compound & symmetry & system & theory & remark & result \\
\hline
ordered Ga$_{0.25}$Al$_{0.75}$P & P$\bar{4}$3m, no. 215 & Mn$_{\mathrm{Ga}}$ center, ordered alloy, at the chemical-potential limit that minimizes the defect formation energy, μ_Mn = -0.71 eV and μ_Ga = -0.54 eV referenced to the elements & r2SCAN with HSE06 band edges & not checked against measurements & formation energy with Fermi level at valence band top (charge +2) 1.03 eV; formation energy with Fermi level at valence band top (charge +1) 0.86 eV; formation energy with Fermi level at valence band top (charge 0) 1.26 eV; formation energy with Fermi level at valence band top (charge -1) 2.02 eV; formation energy with Fermi level in mid gap 0.86 eV \\
rhombohedral YOF & - & Se$_{\mathrm{O}}$ center, dopant-favourable growth limit, (Δμ_Se, Δμ_O) = (0, -2.71) eV with respect to the elements & r2SCAN with HSE06 band edges & not checked against measurements & formation energy with Fermi level at valence band top (charge +2) -0.52 eV; formation energy with Fermi level at valence band top (charge +1) 1.77 eV; formation energy with Fermi level at valence band top (charge 0) 3.41 eV; formation energy with Fermi level at valence band top (charge -1) 9.31 eV; formation energy with Fermi level at valence band top (charge -2) 15.40 eV; formation energy with Fermi level at valence band top (charge -3) 21.80 eV \\
zircon (ZrSiO$_4$) & - & P$_{\mathrm{i}}$ center, optimal growth conditions for doping, P at 0 eV on a chemical-potential scale where the pure element is 0 & r2SCAN with HSE06 band edges & a lower state may be missing; an unsure finite-size correction; not checked against measurements & formation energy with Fermi level at valence band top (charge +4) -6.49 eV; formation energy with Fermi level at valence band top (charge +3) -4.34 eV; formation energy with Fermi level at valence band top (charge -5) 34.72 eV; formation energy with Fermi level in mid gap 5.33 eV \\
ordered In$_{0.5}$Al$_{0.5}$P & P$\bar{4}$m2, no. 115 & Re$_{\mathrm{In}}$ center, dopant-favourable growth limit, (Δμ_Re, Δμ_In) = (-0.13, -0.1) eV with respect to the elements & r2SCAN with HSE06 band edges & an unsure finite-size correction; not checked against measurements & formation energy with Fermi level at valence band top (charge -3) 10.06 eV \\
MgZn7Se8 & F-43m & interstitial Na, an ordered alloy, in the growth that favours it most, with chemical potentials relative to the elements of -1.14 eV for Na & r2SCAN with HSE06 band edges + a hydrogenic model with r2SCAN's band mass & a lower state may be missing; not checked against measurements & formation energy with Fermi level at valence band top (charge 0) 2.00 eV \\
ordered Ga$_{0.875}$Al$_{0.125}$As & F$\bar{4}$3m, no. 216 & Sr$_{\mathrm{Ga}}$ center, ordered alloy, Wyckoff 24g, coordinated by 4 As at an average distance of 2.46 Å, most favourable growth limit, chemical potentials relative to the elemental phases of -2.57 eV (Sr) and -0.8 eV (Ga) & r2SCAN with HSE06 band edges & not converged with the cell's size; not checked against measurements & formation energy with Fermi level at valence band top (charge 0) 3.09 eV; formation energy with Fermi level at valence band top (charge -1) 3.56 eV; formation energy with Fermi level in mid gap 2.82 eV \\
B4C & Cm & interstitial Ag, in the growth that favours it most, with chemical potentials relative to the elements of 0 eV for Ag & r2SCAN with HSE06 band edges & a lower state may be missing; not checked against measurements & formation energy with Fermi level at valence band top (charge +2) 6.71 eV; formation energy with Fermi level at valence band top (charge +1) 5.77 eV; formation energy with Fermi level at valence band top (charge 0) 8.97 eV; formation energy with Fermi level at valence band top (charge -1) 11.22 eV; formation energy with Fermi level in mid gap 7.67 eV \\
rutile (TiO$_2$) & - & Zn$_{\mathrm{Ti}}$ center, dopant-favourable growth limit, (Δμ_Zn, Δμ_Ti) = (-2.35, -7.76) eV with respect to the elements & r2SCAN with HSE06 band edges & not checked against measurements & formation energy with Fermi level at valence band top (charge 0) 3.48 eV \\
wurtzite BeO & P6$_3$mc, no. 186 & Pt$_{\mathrm{i}}$ center, chemical potentials referenced to the elemental phases & DFT-HSE06 & a lower state may be missing; a hybrid suits this metal reservoir poorly; not checked against measurements & formation energy with Fermi level at valence band top (charge 0) 11.42 eV; formation energy with Fermi level at valence band top (charge -2) 25.01 eV; formation energy with Fermi level at valence band top (charge -4) 42.23 eV \\
CaF2 & Fm-3m & Re on Ca's site, in the growth that favours it most, with chemical potentials relative to the elements of 0 eV for Re and -6.83 eV for Ca & r2SCAN with HSE06 band edges & an unsure finite-size correction; not checked against measurements & formation energy with Fermi level at valence band top (charge +4) -10.21 eV; formation energy with Fermi level at valence band top (charge +3) -9.32 eV; formation energy with Fermi level at valence band top (charge -3) 28.40 eV; formation energy with Fermi level at valence band top (charge -4) 37.54 eV \\
ordered Mg$_{0.5}$Zn$_{0.5}$Se & P$\bar{4}$m2, no. 115 & Ir$_{\mathrm{Zn}}$ center, ordered alloy, at the chemical-potential limit that minimizes the defect formation energy, μ_Ir = 0 eV and μ_Zn = -1.04 eV referenced to the elements & r2SCAN+rVV10 with HSE06 band edges & an unsure finite-size correction; not checked against measurements & formation energy with Fermi level at valence band top (charge +3) 1.50 eV; formation energy with Fermi level at valence band top (charge -3) 11.56 eV \\
ferroelectric orthorhombic HfO$_2$ & - & P$_{\mathrm{i}}$ center, optimal growth conditions for doping, P at 0 eV on a chemical-potential scale where the pure element is 0 & r2SCAN with HSE06 band edges & a lower state may be missing; the guest may have taken a host atom's site; not checked against measurements & formation energy with Fermi level at valence band top (charge -3) 18.28 eV \\
ordered GeSe$_{0.75}$S$_{0.25}$ & P$\bar{1}$, no. 2 & P$_{\mathrm{Ge}}$ center, ordered alloy, 2i site, 1 S + 2 Se nearest neighbours at a mean 2.53 Å, under the growth conditions most favourable to the defect, Δμ_P = -0.09 eV, Δμ_Ge = 0 eV & r2SCAN+rVV10 with HSE06 band edges & not checked against measurements & formation energy with Fermi level at valence band top (charge +1) 0.52 eV; formation energy with Fermi level at valence band top (charge -1) 2.22 eV; formation energy with Fermi level in mid gap 1.25 eV \\
MgAl$_2$O$_4$ spinel & Fd$\bar{3}$m, no. 227 & Ba$_{\mathrm{Al}}$ center, dopant-favourable growth limit, (Δμ_Ba, Δμ_Al) = (-5.34, -6.77) eV with respect to the elements & r2SCAN with HSE06 band edges & not converged with the cell's size; not checked against measurements & formation energy with Fermi level at valence band top (charge -1) 9.35 eV; formation energy with Fermi level at valence band top (charge -2) 17.28 eV; formation energy with Fermi level in mid gap 5.76 eV \\
YAG (Y$_3$Al$_5$O$_{12}$) & - & Ag$_{\mathrm{Al}}$ center, 16a site, 6-fold coordinated by O, average neighbour distance 1.92 Å, at the chemical potentials giving the lowest formation energy, μ_Ag = 0 eV and μ_Al = -6.85 eV referenced to the elements & r2SCAN with HSE06 band edges & not checked against measurements & formation energy with Fermi level at valence band top (charge +2) 0.01 eV; formation energy with Fermi level at valence band top (charge +1) 1.07 eV; formation energy with Fermi level at valence band top (charge 0) 2.71 eV; formation energy with Fermi level at valence band top (charge -1) 5.63 eV; formation energy with Fermi level at valence band top (charge -2) 9.42 eV; formation energy with Fermi level in mid gap 2.51 eV \\
ordered AlSb$_{0.75}$As$_{0.25}$ & P$\bar{4}$3m, no. 215 & Co$_{\mathrm{Al}}$ center, ordered alloy, at the chemical-potential limit that minimizes the defect formation energy, μ_Co = -0.6 eV and μ_Al = -0.47 eV referenced to the elements & r2SCAN+rVV10 with HSE06 band edges & not checked against measurements & formation energy with Fermi level at valence band top (charge +1) 2.35 eV; formation energy with Fermi level at valence band top (charge -1) 2.62 eV; formation energy with Fermi level at valence band top (charge -2) 4.20 eV; formation energy with Fermi level in mid gap 1.91 eV \\